First-principles data

| Compound | Space group | Case | Theory | Result |
|---|---|---|---|---|
| Au₅Cu₇ | C2/m, #12 | neutral V_Cu (site 4 of 4), 36-atom supercell, Au-rich conditions | PBEsol | E_f 0.83 eV |
| Ta2AuAl | I4/mmm | (100) surface, 5.8 Å film | r²SCAN | workfunction 4.16 eV |